Relaxed structures from a DFT study of Sc on Ge's site in Ge4SeS3 (P-1)

They can include metastable forms and reference structures, such as a clean host or a free molecule. Learned potentials proposed many of the starting structures, and made any amorphous part.

A periodic cell (Ge31S24ScSe8, charge +1), relaxed in r2SCAN+rVV10:
64
Lattice="2.3529 -11.3034 -0.0003 -11.5463 -0.0593 -0.0006 -3.515 2.8268 -10.6645" pbc="T T T"
Ge -1.167 -7.399 -9.552
Ge -10.334 -4.559 -9.48
Ge -6.894 -7.376 -9.399
Ge -8.005 -1.761 -9.434
Ge -5.715 1.015 -9.383
Ge -2.183 -1.816 -9.314
Ge -11.49 1.031 -9.346
S -12.712 -5.024 -9.19
Ge -4.487 -4.669 -9.216
S -3.508 -7.869 -9.118
S -9.277 -7.832 -9.089
S -10.388 -2.153 -9.112
S -8.092 0.647 -9.07
S -4.555 -2.251 -9.03
S -13.863 0.565 -9.017
S -6.936 -4.978 -8.939
Se -0.662 -7.683 -6.99
S -10.002 -4.973 -7.045
S -10.947 0.645 -6.997
S -5.177 0.608 -7.009
Se -6.381 -7.781 -6.923
S -3.819 -5.109 -6.909
Se -7.519 -2.116 -6.92
Ge -9.687 -7.39 -6.755
Se -1.64 -2.244 -6.845
Ge -3.855 -7.504 -6.714
Sc -1.244 -4.913 -6.711
Ge -4.995 -1.797 -6.681
Ge -10.725 -1.745 -6.715
Ge -8.577 1.01 -6.693
Ge -2.843 0.986 -6.671
Ge -7.517 -4.601 -6.599
Ge -9.892 -9.546 -3.968
Ge -4.163 -9.507 -3.985
Ge -5.316 -3.88 -3.996
Ge -8.866 -1.091 -3.986
Ge -3.079 -1.084 -3.981
Ge -7.688 -6.787 -3.947
Ge -1.901 -6.72 -3.929
Ge -11.102 -3.906 -3.942
Se -6.348 -0.732 -3.753
S -7.526 -9.183 -3.656
S -1.781 -9.096 -3.705
Se -10.928 -6.429 -3.729
Se -5.175 -6.398 -3.747
S -8.76 -3.51 -3.698
S -2.954 -3.485 -3.673
Se -12.112 -0.775 -3.748
S -4.612 -9.166 -1.598
S 1.149 -9.147 -1.6
S -8.074 -6.339 -1.571
S -2.305 -6.302 -1.605
S -5.819 -3.517 -1.634
S -0.036 -3.487 -1.622
S -9.25 -0.698 -1.597
S -3.49 -0.649 -1.618
Ge -6.992 -9.587 -1.306
Ge -1.252 -9.535 -1.321
Ge -4.683 -6.747 -1.265
Ge -8.198 -3.908 -1.311
Ge -2.435 -3.871 -1.32
Ge -11.621 -1.123 -1.268
Ge -5.863 -1.094 -1.263
Ge -10.454 -6.787 -1.23

A periodic cell (Ge31S24ScSe8, charge -1), relaxed in r2SCAN+rVV10:
64
Lattice="2.3529 -11.3034 -0.0003 -11.5463 -0.0593 -0.0006 -3.515 2.8268 -10.6645" pbc="T T T"
Ge -1.125 -7.38 -9.536
Ge -6.845 -7.412 -9.402
Ge -10.328 -4.63 -9.402
Ge -7.995 -1.778 -9.416
Ge -11.482 1.032 -9.369
Ge -5.688 1.04 -9.397
Ge -4.473 -4.704 -9.25
Ge -13.715 -1.869 -9.312
S -9.24 -7.852 -9.069
S -3.465 -7.86 -9.118
S -12.697 -5.026 -9.079
S -4.549 -2.261 -9.068
S -10.375 -2.205 -9.089
S -8.081 0.644 -9.076
S -6.898 -5.003 -8.982
S -13.854 0.576 -9.02
Se -0.64 -7.673 -6.957
S -9.92 -5.031 -6.987
S -10.945 0.62 -7.017
S -5.177 0.604 -7.021
Se -6.392 -7.794 -6.914
S -3.885 -5.149 -6.882
Se -7.499 -2.146 -6.91
Se -1.665 -2.249 -6.828
Ge -3.812 -7.525 -6.656
Ge -9.603 -7.448 -6.694
Ge -10.744 -1.77 -6.704
Ge -4.977 -1.805 -6.719
Ge -8.573 0.995 -6.696
Ge -2.836 1.028 -6.652
Ge -7.461 -4.657 -6.595
Sc -1.381 -4.954 -6.529
Ge -9.938 -9.496 -3.974
Ge -4.178 -9.431 -3.998
Ge -7.736 -6.725 -3.967
Ge -1.871 -6.621 -3.998
Ge -11.135 -3.923 -3.972
Ge -5.36 -3.858 -4.006
Ge -8.877 -1.102 -3.972
Ge -3.092 -1.061 -3.997
Se -12.12 -0.762 -3.78
Se -6.356 -0.694 -3.777
S -7.551 -9.145 -3.696
S -1.79 -9.008 -3.746
Se -10.841 -6.451 -3.717
Se -5.158 -6.381 -3.745
S -8.735 -3.525 -3.71
S -2.958 -3.476 -3.711
S -2.321 -6.298 -1.658
S -4.623 -9.157 -1.603
S 1.132 -9.142 -1.576
S -8.061 -6.355 -1.557
S -5.828 -3.515 -1.636
S -0.063 -3.519 -1.641
S -9.272 -0.691 -1.596
S -3.493 -0.637 -1.628
Ge -2.478 -3.882 -1.357
Ge -7.028 -9.547 -1.343
Ge -1.281 -9.489 -1.334
Ge -4.716 -6.73 -1.26
Ge -8.227 -3.932 -1.332
Ge -11.655 -1.139 -1.299
Ge -5.868 -1.085 -1.296
Ge -10.466 -6.767 -1.209

A periodic cell (Ge31S24ScSe8, atomic moments summing to 0.5 μB), relaxed in r2SCAN+rVV10:
64
Lattice="2.3529 -11.3034 -0.0003 -11.5463 -0.0593 -0.0006 -3.515 2.8268 -10.6645" pbc="T T T"
Ge -1.143 -7.389 -9.554
Ge -6.868 -7.397 -9.402
Ge -10.332 -4.598 -9.446
Ge -7.997 -1.773 -9.427
Ge -11.478 1.026 -9.355
Ge -5.697 1.024 -9.39
Ge -13.719 -1.869 -9.323
Ge -4.482 -4.68 -9.229
S -3.485 -7.866 -9.124
S -9.252 -7.848 -9.082
S -12.706 -5.028 -9.143
S -10.378 -2.183 -9.101
S -8.083 0.643 -9.075
S -6.923 -4.992 -8.958
S -4.549 -2.252 -9.049
S -13.856 0.572 -9.024
Se -0.645 -7.68 -6.978
S -9.973 -5 -7.02
S -10.941 0.63 -7.005
S -5.173 0.608 -7.014
Se -6.377 -7.788 -6.919
S -3.851 -5.125 -6.898
Se -7.512 -2.129 -6.914
Se -1.657 -2.247 -6.844
Ge -3.834 -7.51 -6.702
Ge -9.655 -7.415 -6.729
Ge -10.741 -1.763 -6.711
Ge -4.987 -1.797 -6.699
Ge -8.57 1 -6.696
Ge -2.83 1.002 -6.671
Sc -1.303 -4.935 -6.627
Ge -7.497 -4.627 -6.602
Ge -9.918 -9.523 -3.971
Ge -4.176 -9.473 -3.99
Ge -7.71 -6.761 -3.956
Ge -1.883 -6.674 -3.954
Ge -11.117 -3.901 -3.953
Ge -5.334 -3.866 -3.994
Ge -8.874 -1.096 -3.978
Ge -3.09 -1.074 -3.989
Se -12.12 -0.769 -3.763
Se -6.357 -0.713 -3.764
S -7.539 -9.168 -3.673
S -1.789 -9.055 -3.723
Se -10.894 -6.432 -3.72
Se -5.169 -6.389 -3.741
S -8.749 -3.518 -3.702
S -2.956 -3.479 -3.681
S -4.617 -9.161 -1.6
S 1.141 -9.139 -1.59
S -8.069 -6.348 -1.563
S -2.312 -6.302 -1.621
S -5.823 -3.516 -1.629
S -0.048 -3.504 -1.623
S -9.263 -0.697 -1.596
S -3.495 -0.635 -1.625
Ge -7.009 -9.571 -1.322
Ge -1.268 -9.508 -1.329
Ge -4.698 -6.739 -1.257
Ge -8.212 -3.922 -1.319
Ge -2.453 -3.876 -1.328
Ge -11.64 -1.129 -1.28
Ge -5.867 -1.088 -1.279
Ge -10.46 -6.77 -1.215

A periodic cell (Ge31S24ScSe8, charge +1), relaxed in r2SCAN+rVV10:
64
Lattice="2.3529 -11.3034 -0.0003 -11.5463 -0.0593 -0.0006 -3.515 2.8268 -10.6645" pbc="T T T"
Sc -12.445 -7.58 -9.677
Ge -6.945 -7.379 -9.489
Ge -2.342 -1.656 -9.489
Ge -10.203 -4.599 -9.361
Ge -4.534 -4.595 -9.404
Ge -8.027 -1.777 -9.415
Ge -5.711 0.95 -9.347
Ge -11.535 1.057 -9.33
S -3.378 -7.943 -9.173
S -12.574 -5.063 -9.178
S -9.385 -7.832 -9.06
S -6.924 -4.987 -9.074
S -10.392 -2.195 -9.097
S -4.669 -2.179 -9.084
S -8.111 0.624 -9.078
S -13.953 0.779 -9.058
S -3.937 -5.052 -7.077
Se -6.375 -7.787 -7.01
Se -0.663 -7.695 -6.984
S -9.758 -5.013 -6.981
Se -1.785 -2.071 -7.017
S -10.978 0.636 -7
S -5.208 0.633 -6.97
Se -7.523 -2.153 -6.916
Ge -3.808 -7.455 -6.821
Ge -1.576 -4.629 -6.813
Ge -9.708 -7.4 -6.656
Ge -7.376 -4.677 -6.687
Ge -10.826 -1.771 -6.745
Ge -5.008 -1.772 -6.688
Ge -8.598 1.01 -6.726
Ge -2.865 1.094 -6.65
Ge -8.786 -1.197 -4.087
Ge -11.07 -3.932 -3.952
Ge -5.305 -3.882 -3.99
Ge -3.104 -1.1 -3.972
Ge -9.93 -9.52 -3.852
Ge -4.119 -9.528 -3.932
Ge -7.692 -6.751 -3.931
Ge -1.914 -6.743 -3.878
Se -5.172 -6.405 -3.76
S -8.692 -3.585 -3.676
S -2.934 -3.497 -3.685
Se -6.303 -0.754 -3.743
Se -12.121 -0.747 -3.716
S -7.546 -9.175 -3.614
Se -10.948 -6.435 -3.614
S -1.767 -9.137 -3.546
S -9.198 -0.753 -1.684
S -8.022 -6.358 -1.553
S -5.77 -3.546 -1.608
S -0.034 -3.427 -1.553
S -3.46 -0.716 -1.591
S -4.678 -9.181 -1.547
S -2.331 -6.288 -1.541
Ge -6.994 -9.672 -1.356
S 1.223 -9.199 -1.43
Ge -8.154 -3.93 -1.301
Ge -2.466 -3.854 -1.304
Ge -11.548 -1.129 -1.321
Ge -1.204 -9.637 -1.177
Ge -4.72 -6.712 -1.245
Ge -5.844 -1.143 -1.244
Ge -10.361 -6.804 -1.1

A periodic cell (Ge31S24ScSe8, charge +1), relaxed in r2SCAN+rVV10:
64
Lattice="2.3529 -11.3034 -0.0003 -11.5463 -0.0593 -0.0006 -3.515 2.8268 -10.6645" pbc="T T T"
Ge -1.121 -7.321 -9.52
Ge -6.843 -7.367 -9.358
Ge -8.061 -1.769 -9.424
Ge -2.215 -1.777 -9.418
Ge -11.448 0.994 -9.366
Ge -5.76 1.056 -9.438
Ge -10.306 -4.599 -9.348
Ge -4.589 -4.627 -9.304
S -3.487 -7.811 -9.155
S -9.167 -7.847 -9.113
S -12.711 -4.992 -9.07
S -10.428 -2.189 -9.071
S -4.617 -2.25 -9.111
S -13.853 0.599 -9.105
S -8.13 0.659 -9.082
S -6.962 -4.972 -8.974
S -5.174 0.645 -7.086
Se -0.572 -7.769 -7.026
S -9.824 -5.015 -6.987
S -3.996 -5.027 -7.029
S -10.957 0.628 -6.992
Se -6.337 -7.798 -6.943
Se -7.552 -2.107 -6.924
Se -1.776 -2.104 -6.9
Ge -3.814 -7.437 -6.766
Ge -2.794 1.012 -6.76
Ge -9.63 -7.42 -6.718
Ge -1.61 -4.624 -6.702
Ge -10.811 -1.77 -6.692
Ge -5.037 -1.744 -6.722
Ge -8.582 0.965 -6.709
Ge -7.468 -4.618 -6.596
Ge -4.083 -9.558 -4.052
Ge -1.853 -6.79 -4.043
Ge -11.105 -3.86 -3.98
Ge -8.906 -1.109 -3.967
Ge -7.672 -6.804 -3.907
Ge -5.271 -3.883 -3.932
Ge -9.964 -9.496 -3.835
Se -10.919 -6.386 -3.783
Ge -3.141 -1.087 -3.84
Se -6.39 -0.763 -3.765
S -1.709 -9.193 -3.738
Se -5.148 -6.412 -3.733
S -8.733 -3.506 -3.667
Se -12.192 -0.716 -3.659
S -2.911 -3.511 -3.555
S -7.551 -9.188 -3.534
S -4.413 -9.215 -1.634
S -2.207 -6.514 -1.609
S -8.069 -6.327 -1.565
S -5.816 -3.535 -1.587
S 0.007 -3.486 -1.579
S -9.259 -0.724 -1.568
S 1.006 -9.019 -1.5
S -3.624 -0.581 -1.498
Ge -4.605 -6.804 -1.276
Ge -10.46 -6.675 -1.261
Ge -8.196 -3.914 -1.302
Ge -5.958 -1.132 -1.25
Ge -6.919 -9.65 -1.208
Sc -1.552 -9.334 -1.225
Ge -2.325 -3.97 -1.221
Ge -11.638 -1.131 -1.19

A periodic cell (Ge31S24ScSe8, charge +1), relaxed in r2SCAN+rVV10:
64
Lattice="2.3529 -11.3034 -0.0003 -11.5463 -0.0593 -0.0006 -3.515 2.8268 -10.6645" pbc="T T T"
Ge -1.115 -7.317 -9.559
Ge -5.769 1.052 -9.491
Ge -6.857 -7.341 -9.365
Ge -10.303 -4.602 -9.365
Ge -13.751 -1.853 -9.428
Ge -8.059 -1.775 -9.44
Ge -11.435 0.985 -9.381
Ge -4.617 -4.618 -9.317
S -3.509 -7.792 -9.235
S -9.167 -7.849 -9.135
S -12.704 -4.995 -9.079
S -4.616 -2.253 -9.128
S -10.428 -2.193 -9.08
S -13.837 0.582 -9.118
S -8.131 0.652 -9.1
S -6.978 -4.958 -8.972
S -4.004 -5.031 -7.056
S -5.173 0.655 -7.121
Se -6.342 -7.794 -6.966
Se -0.585 -7.78 -7.046
S -9.837 -5.016 -6.997
S -10.949 0.627 -7.006
Se -7.553 -2.1 -6.933
Se -1.768 -2.115 -6.911
Ge -3.82 -7.435 -6.818
Ge -2.796 1.006 -6.777
Ge -9.643 -7.423 -6.739
Ge -1.613 -4.636 -6.711
Ge -10.805 -1.772 -6.701
Ge -5.038 -1.73 -6.735
Ge -8.571 0.964 -6.723
Ge -7.486 -4.61 -6.584
Ge -4.029 -9.556 -4.023
Ge -1.841 -6.845 -4.007
Ge -11.106 -3.878 -3.987
Ge -5.269 -3.885 -3.955
Ge -8.886 -1.103 -3.976
Ge -9.945 -9.511 -3.851
Ge -7.676 -6.797 -3.926
Ge -3.116 -1.109 -3.856
Se -10.913 -6.406 -3.782
Se -5.15 -6.413 -3.761
Se -6.365 -0.763 -3.769
S -8.728 -3.508 -3.691
Se -12.167 -0.732 -3.678
S -7.535 -9.182 -3.572
S -1.673 -9.225 -3.608
S -2.903 -3.536 -3.586
S -4.457 -9.203 -1.63
S -2.223 -6.489 -1.602
S -8.062 -6.324 -1.579
S -5.809 -3.542 -1.604
S 0.015 -3.501 -1.592
S -9.24 -0.724 -1.583
S 1.077 -9.041 -1.497
S -3.581 -0.657 -1.498
Ge -4.623 -6.791 -1.297
Ge -10.444 -6.687 -1.265
Ge -8.191 -3.913 -1.329
Ge -5.939 -1.146 -1.259
Ge -6.917 -9.635 -1.236
Ge -2.332 -3.983 -1.248
Ge -11.613 -1.146 -1.208
Sc -1.421 -9.446 -1.063

A periodic cell (Ge31S24ScSe8, charge +1), relaxed in r2SCAN+rVV10:
64
Lattice="2.3529 -11.3034 -0.0003 -11.5463 -0.0593 -0.0006 -3.515 2.8268 -10.6645" pbc="T T T"
Ge -12.632 -7.399 -9.531
Ge -5.756 1.028 -9.473
Ge -6.861 -7.323 -9.363
Ge -10.305 -4.607 -9.354
Ge -13.749 -1.859 -9.414
Ge -8.055 -1.776 -9.43
Ge -11.425 0.984 -9.368
Ge -4.631 -4.617 -9.308
S -3.493 -7.806 -9.232
S -9.162 -7.851 -9.126
S -12.699 -5.012 -9.063
S -4.614 -2.258 -9.113
S -10.423 -2.196 -9.067
S -13.825 0.574 -9.101
S -8.124 0.65 -9.083
S -6.99 -4.946 -8.963
S -4.01 -5.027 -7.051
S -5.164 0.651 -7.099
Se -6.344 -7.788 -6.965
Se -0.577 -7.792 -7.015
S -9.834 -5.026 -6.984
S -10.939 0.62 -6.996
Se -7.547 -2.098 -6.92
Se -1.76 -2.126 -6.902
Ge -3.833 -7.424 -6.8
Ge -2.787 0.995 -6.758
Ge -9.631 -7.431 -6.726
Ge -1.613 -4.648 -6.695
Ge -10.794 -1.782 -6.687
Ge -5.034 -1.734 -6.717
Ge -8.562 0.97 -6.707
Ge -7.485 -4.609 -6.575
Ge -4.013 -9.543 -3.97
Ge -11.107 -3.894 -3.966
Ge -5.283 -3.873 -3.955
Ge -8.873 -1.099 -3.954
Ge -9.936 -9.529 -3.863
Ge -1.853 -6.87 -3.945
Ge -7.691 -6.779 -3.929
Ge -3.098 -1.116 -3.859
Se -5.169 -6.398 -3.762
Se -10.923 -6.424 -3.746
S -8.728 -3.508 -3.677
Se -12.143 -0.752 -3.689
Se -6.35 -0.751 -3.737
S -7.534 -9.172 -3.609
S -2.907 -3.543 -3.609
S -1.675 -9.231 -3.466
S -4.539 -9.179 -1.608
S -2.259 -6.438 -1.569
S -8.055 -6.322 -1.569
S -5.806 -3.543 -1.594
S 0.003 -3.508 -1.582
S -9.238 -0.709 -1.573
S 1.158 -9.065 -1.486
S -3.534 -0.727 -1.477
Ge -6.955 -9.601 -1.265
Ge -4.661 -6.767 -1.288
Ge -2.366 -3.964 -1.266
Ge -8.191 -3.909 -1.317
Ge -10.427 -6.702 -1.239
Ge -11.606 -1.154 -1.212
Ge -5.913 -1.153 -1.233
Sc -1.261 -9.553 -0.936

A periodic cell (Ge71S54ScSe18, charge +1), relaxed in r2SCAN+rVV10:
144
Lattice="6.8548 8.5378 -10.6638 6.9353 8.5062 10.6651 10.3842 -8.4173 -10.6642" pbc="T T T"
Ge 14.555 1.173 -17.375
Ge 14.309 -0.956 -14.696
Ge 16.545 1.811 -14.688
Ge 13.126 4.713 -14.592
Ge 18.866 4.795 -14.63
S 16.669 -0.582 -14.37
Se 13.266 2.179 -14.383
S 15.505 5.041 -14.257
S 21.234 5.149 -14.317
S 13.967 -0.639 -12.268
S 16.164 2.067 -12.255
S 11.485 -3.46 -12.23
S 10.33 2.218 -12.216
S 12.612 5.038 -12.233
S 18.399 5.093 -12.241
Ge 10.223 4.64 -11.955
Ge 11.454 -1.077 -11.892
Ge 13.769 1.768 -11.92
Ge 16.067 4.626 -11.903
Ge 12.541 7.455 -11.899
Ge 18.315 7.521 -11.885
Ge 10.484 -7.333 -9.417
Ge 12.843 -4.549 -9.361
Ge 9.312 -1.66 -9.416
Ge 8.147 3.97 -9.392
Ge 13.892 3.999 -9.38
Ge 19.719 4.009 -9.419
Ge 16.213 6.816 -9.364
Ge 22.012 6.852 -9.351
Ge 15.097 -1.59 -9.339
Ge 11.635 1.148 -9.318
Ge 17.346 1.145 -9.3
Ge 10.465 6.779 -9.339
S 10.444 -4.911 -9.069
S 12.779 -2.086 -9.101
S 17.315 3.52 -9.101
S 8.077 6.385 -9.063
S 19.622 6.431 -9.071
S 10.344 9.203 -9.062
S 16.127 9.228 -9.075
S 21.897 9.276 -9.069
S 9.248 0.744 -9.04
S 14.974 0.803 -8.962
S 11.523 3.565 -9.045
S 13.835 6.418 -9.046
S 7.572 -4.962 -6.997
S 6.37 0.696 -6.995
S 12.125 0.727 -6.95
S 5.214 6.343 -6.989
S 10.979 6.379 -6.972
S 16.77 6.373 -7.018
Se 9.823 -2.085 -6.941
Se 8.607 3.578 -6.896
Se 14.372 3.637 -6.886
Se 7.441 9.224 -6.925
Se 13.206 9.274 -6.922
Se 18.984 9.28 -6.92
Ge 9.947 -4.613 -6.707
Ge 6.515 -1.707 -6.713
Ge 12.317 -1.677 -6.698
Ge 8.739 1.054 -6.668
Ge 5.354 3.941 -6.694
Ge 11.11 3.979 -6.676
Ge 16.892 3.98 -6.704
Ge 7.593 6.692 -6.695
Ge 13.346 6.747 -6.672
Ge 19.139 6.752 -6.71
Ge 9.947 9.612 -6.692
Ge 15.715 9.669 -6.708
Ge 14.474 1.123 -6.576
Ge 18.805 4.663 -3.952
Ge 8.486 -1.085 -3.921
Ge 14.234 -0.988 -3.926
Ge 5.053 1.844 -3.941
Ge 10.803 1.9 -3.936
Ge 16.586 1.912 -3.94
Ge 7.223 4.673 -3.85
Ge 13.03 4.671 -3.921
Ge 15.472 7.56 -3.915
Ge 11.89 10.303 -3.924
Ge 17.687 10.293 -3.906
Ge 14.266 13.206 -3.95
Ge 9.582 7.587 -3.845
Se 5.214 -0.687 -3.724
Se 10.977 -0.633 -3.711
S 18.954 2.263 -3.655
Se 3.994 4.941 -3.747
Se 15.55 5.037 -3.703
Se 9.728 5.062 -3.655
Se 8.647 10.69 -3.746
Se 14.405 10.682 -3.715
S 16.64 13.558 -3.651
S 7.407 2.253 -3.605
S 13.176 2.263 -3.64
S 11.978 7.907 -3.598
S 17.859 7.892 -3.581
S 2.287 -0.675 -1.582
S 8.063 -0.644 -1.565
S 13.83 -0.581 -1.564
S 4.542 2.152 -1.578
S 10.327 2.206 -1.564
S 16.094 2.227 -1.573
S 12.638 5.064 -1.552
S 14.944 7.88 -1.561
S 11.486 10.735 -1.564
S 13.772 13.532 -1.584
S 6.738 5.139 -1.504
S 9.006 7.962 -1.497
Ge 2.164 1.739 -1.297
Ge 7.944 1.785 -1.267
Ge 13.708 1.838 -1.283
Ge 12.546 7.488 -1.258
Ge 11.388 13.15 -1.292
Ge 4.419 4.562 -1.24
Ge 10.264 4.621 -1.194
Ge 16.03 4.636 -1.217
Sc 6.465 7.68 -1.197
Ge 14.886 10.3 -1.226
Ge 9.103 10.354 -1.237
Ge 13.704 15.945 -1.246
Ge 10.453 6.838 1.195
Ge 5.857 1.109 1.251
Ge 11.652 1.138 1.256
Ge 8.167 3.941 1.262
Ge 13.983 3.961 1.309
Ge 12.804 9.636 1.308
S 8.071 6.379 1.538
S 5.791 3.535 1.596
S 11.593 3.557 1.597
S 13.886 6.39 1.584
S 10.405 9.24 1.594
S 12.7 12.052 1.602
S 8.717 3.532 3.628
S 7.553 9.158 3.639
S 2.957 3.483 3.67
Se 5.201 6.366 3.73
Se 10.944 6.407 3.693
Se 9.775 12.055 3.74
Ge 7.717 6.745 3.915
Ge 5.329 3.82 3.965
Ge 11.085 3.885 3.957
Ge 9.94 9.533 3.96
Ge 9.644 7.422 6.719
Se 6.357 7.807 6.928

A periodic cell (Ge71S54ScSe18, charge +1), relaxed in r2SCAN+rVV10:
144
Lattice="6.8548 8.5378 -10.6638 6.9353 8.5062 10.6651 10.3842 -8.4173 -10.6642" pbc="T T T"
Se 17.812 0.82 -17.578
Ge 14.553 1.18 -17.387
Ge 14.356 -0.937 -14.623
Ge 16.531 1.764 -14.597
Ge 13.106 4.726 -14.63
Ge 18.854 4.779 -14.635
Se 13.24 2.202 -14.405
S 15.477 5.06 -14.305
S 21.221 5.159 -14.335
S 16.686 -0.598 -14.123
S 13.853 -0.595 -12.252
S 12.593 5.05 -12.268
S 18.371 5.095 -12.265
S 11.482 -3.425 -12.234
S 10.319 2.243 -12.24
S 16.103 2.185 -12.217
Ge 10.204 4.663 -11.976
Ge 11.424 -1.015 -11.93
Ge 13.717 1.819 -11.932
Ge 16.004 4.662 -11.943
Ge 12.528 7.463 -11.921
Ge 18.299 7.517 -11.903
Ge 10.477 -7.339 -9.413
Ge 12.825 -4.542 -9.375
Ge 9.299 -1.659 -9.437
Ge 15.057 -1.544 -9.356
Ge 11.604 1.165 -9.35
Ge 8.13 3.981 -9.404
Ge 13.872 4.023 -9.411
Ge 19.713 4.027 -9.428
Ge 16.206 6.826 -9.38
Ge 22.011 6.856 -9.357
Ge 17.297 1.178 -9.313
Ge 10.45 6.789 -9.35
S 10.435 -4.914 -9.067
S 12.765 -2.074 -9.126
S 17.308 3.536 -9.122
S 11.504 3.582 -9.074
S 8.064 6.396 -9.058
S 13.821 6.44 -9.057
S 19.619 6.444 -9.074
S 10.331 9.21 -9.077
S 16.122 9.239 -9.098
S 21.892 9.278 -9.086
S 9.223 0.753 -9.05
S 14.939 0.834 -8.965
S 7.566 -4.95 -7.014
Se 9.807 -2.069 -6.954
S 6.358 0.707 -7.018
S 12.104 0.744 -6.978
S 5.205 6.355 -6.99
S 10.965 6.388 -6.986
S 16.761 6.383 -7.032
Se 8.599 3.597 -6.91
Se 20.154 3.647 -6.936
Se 14.361 3.662 -6.912
Se 13.192 9.292 -6.936
Se 18.976 9.29 -6.935
Ge 9.935 -4.597 -6.706
Ge 6.496 -1.698 -6.748
Ge 12.302 -1.659 -6.719
Ge 8.723 1.07 -6.682
Ge 5.352 3.952 -6.711
Ge 11.109 3.985 -6.702
Ge 16.882 3.99 -6.719
Ge 7.577 6.71 -6.694
Ge 13.332 6.764 -6.687
Ge 19.128 6.765 -6.711
Ge 9.939 9.616 -6.707
Ge 15.7 9.695 -6.74
Ge 14.442 1.154 -6.577
Ge 5.05 1.847 -3.964
Ge 10.809 1.891 -3.962
Ge 16.579 1.93 -3.957
Ge 15.463 7.57 -3.959
Ge 14.253 13.225 -3.975
Ge 8.463 -1.07 -3.945
Ge 14.206 -0.973 -3.931
Ge 7.24 4.656 -3.861
Ge 13.036 4.675 -3.937
Ge 18.81 4.689 -3.942
Ge 9.608 7.571 -3.872
Ge 11.876 10.318 -3.938
Ge 17.666 10.318 -3.938
Se 16.721 -0.596 -3.762
Se 5.19 -0.68 -3.748
Se 10.963 -0.638 -3.73
S 13.179 2.265 -3.658
S 18.948 2.281 -3.667
Se 4.006 4.958 -3.725
Se 9.748 5.046 -3.683
Se 15.556 5.047 -3.729
Se 8.634 10.674 -3.726
Se 14.387 10.704 -3.745
S 16.623 13.577 -3.672
S 7.408 2.235 -3.641
S 11.998 7.917 -3.628
S 17.84 7.916 -3.621
S 2.268 -0.654 -1.595
S 8.048 -0.645 -1.58
S 13.818 -0.574 -1.569
S 4.531 2.145 -1.598
S 10.326 2.202 -1.595
S 16.094 2.238 -1.595
S 12.647 5.072 -1.569
S 14.946 7.902 -1.607
S 11.489 10.755 -1.572
S 13.757 13.552 -1.615
S 6.789 5.021 -1.482
S 9.141 7.943 -1.495
Ge 2.146 1.755 -1.314
Ge 7.938 1.779 -1.295
Ge 13.708 1.847 -1.297
Ge 12.562 7.498 -1.289
Ge 14.88 10.321 -1.259
Ge 11.377 13.171 -1.315
Ge 13.687 15.964 -1.273
Ge 4.429 4.543 -1.234
Ge 10.283 4.616 -1.217
Ge 16.038 4.655 -1.24
Ge 9.123 10.361 -1.232
Sc 6.72 7.484 -0.925
Ge 10.467 6.869 1.14
Ge 5.841 1.11 1.236
Ge 11.647 1.139 1.24
Ge 8.142 3.929 1.202
Ge 13.979 3.964 1.294
Ge 12.8 9.648 1.289
S 8.045 6.41 1.419
S 5.775 3.54 1.583
S 11.591 3.559 1.582
S 13.873 6.395 1.555
S 10.401 9.262 1.584
S 12.688 12.061 1.585
S 8.697 3.56 3.573
Se 10.922 6.425 3.644
S 7.538 9.165 3.605
S 2.953 3.488 3.652
Se 5.189 6.387 3.693
Ge 7.698 6.764 3.836
Ge 11.059 3.91 3.928
Ge 9.927 9.544 3.949
Ge 5.319 3.835 3.951
Ge 9.618 7.441 6.707

A periodic cell (Ge31S24ScSe8, charge +1), relaxed in HSE06:
64
Lattice="2.3529 -11.3034 -0.0003 -11.5463 -0.0593 -0.0006 -3.515 2.8268 -10.6645" pbc="T T T"
Ge -1.124 -7.32 -9.498
Ge -6.852 -7.343 -9.354
Ge -8.078 -1.767 -9.412
Ge -2.226 -1.768 -9.414
Ge -11.452 0.996 -9.371
Ge -5.765 1.056 -9.425
Ge -10.315 -4.593 -9.346
Ge -4.619 -4.63 -9.312
S -9.161 -7.846 -9.115
S -3.48 -7.817 -9.145
S -12.715 -4.99 -9.067
S -4.623 -2.263 -9.113
S -10.441 -2.187 -9.061
S -13.855 0.604 -9.102
S -8.133 0.657 -9.078
S -6.984 -4.957 -8.971
S -4.001 -5.027 -7.056
S -5.175 0.639 -7.093
Se -6.343 -7.794 -6.952
Se -0.576 -7.768 -7.017
S -9.831 -5.006 -6.992
S -10.961 0.634 -7.008
Se -7.567 -2.103 -6.919
Se -1.788 -2.101 -6.906
Ge -3.828 -7.426 -6.771
Ge -2.801 1.007 -6.765
Ge -9.63 -7.405 -6.727
Ge -1.624 -4.623 -6.713
Ge -10.824 -1.76 -6.693
Ge -5.047 -1.749 -6.725
Ge -8.592 0.969 -6.718
Ge -7.482 -4.614 -6.598
Ge -4.074 -9.554 -4.043
Ge -1.845 -6.796 -4.034
Ge -11.098 -3.865 -3.967
Ge -8.891 -1.118 -3.96
Ge -7.661 -6.813 -3.908
Ge -5.263 -3.884 -3.924
Ge -9.954 -9.499 -3.814
Se -10.909 -6.39 -3.775
Ge -3.13 -1.09 -3.828
Se -6.376 -0.762 -3.757
S -1.706 -9.193 -3.726
Se -5.137 -6.417 -3.745
S -8.732 -3.511 -3.659
Se -12.178 -0.722 -3.661
S -7.541 -9.193 -3.53
S -2.906 -3.513 -3.549
S -4.399 -9.216 -1.636
S -2.2 -6.523 -1.612
S -8.07 -6.328 -1.575
S -5.812 -3.532 -1.589
S 0.009 -3.492 -1.579
S -9.25 -0.721 -1.572
S 0.99 -9.03 -1.493
S -3.614 -0.56 -1.496
Ge -4.591 -6.811 -1.291
Ge -10.454 -6.696 -1.262
Ge -8.187 -3.921 -1.309
Ge -5.935 -1.127 -1.251
Ge -6.908 -9.651 -1.217
Sc -1.55 -9.334 -1.242
Ge -2.32 -3.977 -1.229
Ge -11.624 -1.137 -1.202
